| crystal | space group | case | theory | result |
|---|---|---|---|---|
| In2Ga2PSb3 | Cm | at 3 gigapascals | r2SCAN+D3(BJ) | computed band gap Eg 0.7 eV |
| W2IrNi | Pmm2 | - | DFT (LDA) | D(E) averaged from about 0.2 eV below to about 0.2 eV above EF 0.654 states/eV per atom; mean Fermi speed 4.304 10⁵ m/s |
| CdGeBi2 | I-42d | - | DFT-HSE06 | V/N 35 Å³/atom |
| RbSnAs | P3m1 | - | PET-OMat-S+D3(BJ) (machine-learned potential) | formation energy -0.4 eV per atom |